Calculated properties

Compound & Space group & Case & Functional & Remark & Result \\
\hline
rhombohedral Sn₃PtS₇Se & R3m & - & PET-OMat-S (machine-learned potential) & - & C44 25.29 GPa; Voigt-Reuss-Hill Poisson ratio ν_VRH 0.246; longitudinal wave speed cL in a polycrystal 3.848 km/s; transverse wave speed cT in a polycrystalline solid 2.233 km/s; Debye temperature ΘD from the average sound velocity 255.2 K \\
cubic K₂SCl₆ & Fm3̄m & - & DFT (PBEsol) & - & C44 10.78 GPa; Voigt-Reuss-Hill Poisson ratio ν_VRH 0.267; longitudinal wave speed cL in a polycrystal 3.406 km/s; transverse wave speed cT in a polycrystalline solid 1.921 km/s; Debye temperature ΘD from the average sound velocity 217.7 K \\
cubic RuY & Pm3̄m & - & rev-vdW-DF2 & - & C44 40.46 GPa; Voigt-Reuss-Hill Poisson ratio ν_VRH 0.314; longitudinal wave speed cL in a polycrystal 4.800 km/s; transverse wave speed cT in a polycrystalline solid 2.497 km/s; Debye temperature ΘD from the average sound velocity 310.3 K \\
tetragonal InRu₂Y₃ & P4/mmm & - & PET-OMat-S (machine-learned potential) & - & C44 35.51 GPa; Voigt-Reuss-Hill Poisson ratio ν_VRH 0.299; longitudinal wave speed cL in a polycrystal 4.288 km/s; transverse wave speed cT in a polycrystalline solid 2.296 km/s; Debye temperature ΘD from the average sound velocity 271.7 K \\
tetragonal ordered CdS₀.₄Se₀.₂Te₀.₄ & I4̄m2 & - & Stillinger-Weber (force field) & - & C44 32.26 GPa; Voigt-Reuss-Hill Poisson ratio ν_VRH 0.271; longitudinal wave speed cL in a polycrystal 3.936 km/s; transverse wave speed cT in a polycrystalline solid 2.207 km/s; Debye temperature ΘD from the average sound velocity 238.4 K \\
tetragonal Al₃VMn₂ & P4/mmm & - & HSE06 hybrid DFT & doubtful & C44 95.41 GPa; Voigt-Reuss-Hill Poisson ratio ν_VRH 0.178; longitudinal wave speed cL in a polycrystal 6.771 km/s; transverse wave speed cT in a polycrystalline solid 4.237 km/s; Debye temperature ΘD from the average sound velocity 566.0 K \\
Li2InAlS4 & I-42m & - & PET-MAD-S 1.6 (machine-learned potential) & - & C44 25.35 GPa; highest Gamma-point phonon wavenumber of the calculated cell 453.5 cm⁻¹; Voigt-Reuss-Hill Poisson ratio ν_VRH 0.297; longitudinal wave speed cL in a polycrystal 5.208 km/s; transverse wave speed cT in a polycrystalline solid 2.799 km/s; Debye temperature ΘD from the average sound velocity 336.8 K \\
rhombohedral cesium hexafluoroiodate(V) & R3̄m & - & SevenNet-l3i5 (machine-learned potential) & - & C44 2.88 GPa; Voigt-Reuss-Hill Poisson ratio ν_VRH 0.326; longitudinal wave speed cL in a polycrystal 2.428 km/s; transverse wave speed cT in a polycrystalline solid 1.234 km/s; Debye temperature ΘD from the average sound velocity 150.8 K \\
LiRhSe2 & P-3m1 & - & PET-OMat-S (machine-learned potential) & - & C44 25.70 GPa; Voigt-Reuss-Hill Poisson ratio ν_VRH 0.274; longitudinal wave speed cL in a polycrystal 3.922 km/s; transverse wave speed cT in a polycrystalline solid 2.189 km/s; Debye temperature ΘD from the average sound velocity 275.4 K \\
tetragonal VYS₄ & I4₁/a & - & DFT (PBEsol) & - & C44 16.87 GPa \\
tetragonal NiTiSi & P4/nmm & - & MACE-MPA-0 (machine-learned potential) & - & C44 70.96 GPa; Voigt-Reuss-Hill Poisson ratio ν_VRH 0.302; longitudinal wave speed cL in a polycrystal 6.829 km/s; transverse wave speed cT in a polycrystalline solid 3.638 km/s; Debye temperature ΘD from the average sound velocity 509.2 K \\
ZnCdC2N4 & R-3m & 1 + 1 superlattice & PET-OMat-S (machine-learned potential) & - & C44 16.24 GPa; Voigt-Reuss-Hill Poisson ratio ν_VRH 0.380; longitudinal wave speed cL in a polycrystal 5.454 km/s; transverse wave speed cT in a polycrystalline solid 2.401 km/s; Debye temperature ΘD from the average sound velocity 348.6 K \\
LaPt2PdSi2 & P-3m1 & - & MACE-MPA-0 (machine-learned potential) & - & C44 45.60 GPa; Voigt-Reuss-Hill Poisson ratio ν_VRH 0.365; longitudinal wave speed cL in a polycrystal 4.163 km/s; transverse wave speed cT in a polycrystalline solid 1.917 km/s; Debye temperature ΘD from the average sound velocity 244.6 K \\
tetragonal Ga₃AgAs₂Se₂ & P4̄m2 & - & PET-MAD-S 1.6+D3(BJ) (machine-learned potential) & - & C44 30.21 GPa; Voigt-Reuss-Hill Poisson ratio ν_VRH 0.305; longitudinal wave speed cL in a polycrystal 4.179 km/s; transverse wave speed cT in a polycrystalline solid 2.212 km/s; Debye temperature ΘD from the average sound velocity 256.9 K \\
tetragonal LuBaF₅ & P4/mmm & - & PET-MAD-S 1.6 (machine-learned potential) & - & C44 45.57 GPa; Voigt-Reuss-Hill Poisson ratio ν_VRH 0.275; longitudinal wave speed cL in a polycrystal 4.819 km/s; transverse wave speed cT in a polycrystalline solid 2.686 km/s; Debye temperature ΘD from the average sound velocity 371.9 K \\
trigonal SnLaSbS₆ & P312 & - & MACE-MPA-0 (machine-learned potential) & - & C44 17.57 GPa; Voigt-Reuss-Hill Poisson ratio ν_VRH 0.386; longitudinal wave speed cL in a polycrystal 4.179 km/s; transverse wave speed cT in a polycrystalline solid 1.801 km/s; Debye temperature ΘD from the average sound velocity 205.8 K \\
rhombohedral ordered Sc₀.₅Al₀.₅N & R3m & - & PET-OMAD-S (machine-learned potential) & - & C44 38.84 GPa; Voigt-Reuss-Hill Poisson ratio ν_VRH 0.331; longitudinal wave speed cL in a polycrystal 8.536 km/s; transverse wave speed cT in a polycrystalline solid 4.289 km/s; Debye temperature ΘD from the average sound velocity 620.4 K \\
tetragonal BiLiSr & I4₁md & - & PET-OMat-S (machine-learned potential) & - & C44 12.37 GPa; Voigt-Reuss-Hill Poisson ratio ν_VRH 0.260; longitudinal wave speed cL in a polycrystal 3.000 km/s; transverse wave speed cT in a polycrystalline solid 1.709 km/s; Debye temperature ΘD from the average sound velocity 180.0 K \\
hexagonal Hf₂CAs & P6₃/mmc & - & SevenNet-l3i5 (machine-learned potential) & - & C44 99.54 GPa; Voigt-Reuss-Hill Poisson ratio ν_VRH 0.306; longitudinal wave speed cL in a polycrystal 4.815 km/s; transverse wave speed cT in a polycrystalline solid 2.547 km/s; Debye temperature ΘD from the average sound velocity 337.2 K \\
ZrTaRu2 & Fm-3m & - & HSE06 hybrid DFT & - & C44 84.11 GPa; Voigt-Reuss-Hill Poisson ratio ν_VRH 0.350; longitudinal wave speed cL in a polycrystal 5.319 km/s; transverse wave speed cT in a polycrystalline solid 2.556 km/s; Debye temperature ΘD from the average sound velocity 337.7 K \\
tetragonal ordered WGe₀.₅Si₁.₅ & P4/nmm & - & PET-OMAD-S (machine-learned potential) & - & C44 160.6 GPa; Voigt-Reuss-Hill Poisson ratio ν_VRH 0.192; longitudinal wave speed cL in a polycrystal 6.331 km/s; transverse wave speed cT in a polycrystalline solid 3.909 km/s; Debye temperature ΘD from the average sound velocity 535.7 K \\
Ge4SSeTe2 & R-3m & - & DFT-LDA & - & C44 71.14 GPa; Voigt-Reuss-Hill Poisson ratio ν_VRH 0.193; longitudinal wave speed cL in a polycrystal 4.641 km/s; transverse wave speed cT in a polycrystalline solid 2.862 km/s; Debye temperature ΘD from the average sound velocity 333.0 K \\
Mg2AuAg & Fm-3m & - & r2SCAN meta-GGA & - & C44 58.09 GPa; Voigt-Reuss-Hill Poisson ratio ν_VRH 0.321; longitudinal wave speed cL in a polycrystal 3.934 km/s; transverse wave speed cT in a polycrystalline solid 2.021 km/s; Debye temperature ΘD from the average sound velocity 259.2 K \\
trigonal Cu₂LaBaSb₂ & P3̄m1 & - & PET-MAD-S 1.6 (machine-learned potential) & - & C44 34.04 GPa; Voigt-Reuss-Hill Poisson ratio ν_VRH 0.259; longitudinal wave speed cL in a polycrystal 3.883 km/s; transverse wave speed cT in a polycrystalline solid 2.216 km/s; Debye temperature ΘD from the average sound velocity 244.9 K \\
tetragonal TlRb₃Cl₄ & I4/mmm & - & PET-OMat-S (machine-learned potential) & - & C44 5.18 GPa; Voigt-Reuss-Hill Poisson ratio ν_VRH 0.283; longitudinal wave speed cL in a polycrystal 2.734 km/s; transverse wave speed cT in a polycrystalline solid 1.504 km/s; Debye temperature ΘD from the average sound velocity 150.1 K \\
tetragonal Zn₆ScY & P4/mmm & - & MACE-MPA-0 (machine-learned potential) & - & C44 39.47 GPa; Voigt-Reuss-Hill Poisson ratio ν_VRH 0.298; longitudinal wave speed cL in a polycrystal 4.245 km/s; transverse wave speed cT in a polycrystalline solid 2.279 km/s; Debye temperature ΘD from the average sound velocity 294.8 K \\
rhombohedral ordered ZnSe₀.₈Te₀.₂ & R3m & - & Stillinger-Weber (force field) & - & C44 24.48 GPa; Voigt-Reuss-Hill Poisson ratio ν_VRH 0.315; longitudinal wave speed cL in a polycrystal 4.673 km/s; transverse wave speed cT in a polycrystalline solid 2.429 km/s; Debye temperature ΘD from the average sound velocity 280.5 K \\
tetragonal Rh₂NbMg & P4/mmm & - & PET-OMat-S (machine-learned potential) & - & C44 71.56 GPa; Voigt-Reuss-Hill Poisson ratio ν_VRH 0.319; longitudinal wave speed cL in a polycrystal 4.888 km/s; transverse wave speed cT in a polycrystalline solid 2.521 km/s; Debye temperature ΘD from the average sound velocity 334.4 K \\
W2RuPt & P4/mmm & - & PET-MAD-S 1.6 (machine-learned potential) & - & C44 155.5 GPa; Voigt-Reuss-Hill Poisson ratio ν_VRH 0.282; longitudinal wave speed cL in a polycrystal 5.192 km/s; transverse wave speed cT in a polycrystalline solid 2.859 km/s; Debye temperature ΘD from the average sound velocity 385.1 K \\
tetragonal InAu₂Cu & P4/mmm & - & PET-OMat-S (machine-learned potential) & - & C44 29.48 GPa; Voigt-Reuss-Hill Poisson ratio ν_VRH 0.412; longitudinal wave speed cL in a polycrystal 3.089 km/s; transverse wave speed cT in a polycrystalline solid 1.194 km/s; Debye temperature ΘD from the average sound velocity 155.4 K \\
tetragonal ZnRhPtTa & I4̄m2 & - & SevenNet-l3i5 (machine-learned potential) & - & C44 66.55 GPa; Voigt-Reuss-Hill Poisson ratio ν_VRH 0.390 \\
tetragonal Pb₂AcNaS₄ & I4/mmm & - & MACE-MPA-0 (machine-learned potential) & - & C44 16.19 GPa; Voigt-Reuss-Hill Poisson ratio ν_VRH 0.286; longitudinal wave speed cL in a polycrystal 3.676 km/s; transverse wave speed cT in a polycrystalline solid 2.013 km/s; Debye temperature ΘD from the average sound velocity 222.6 K \\